Simulation summary

Compound	Symmetry	System	Method	Remark	Formation energy relative to that of Mg's most stable site (extreme Ni-rich limit, where a native defect costs no energy) [eV]	Formation energy relative to that of Mg's most stable site (extreme Al-rich limit, where a native defect costs no energy) [eV]	Formation energy relative to that of Mg's most stable site (chemical potentials midway between their two extremes) [eV]
Al$_{3}$Ni$_{2}$	P$\bar{3}$m1, no. 164	Mg atom occupying a Ni lattice site (MgNi)	r²SCAN	not checked against measurements	1.55	0.31	0.80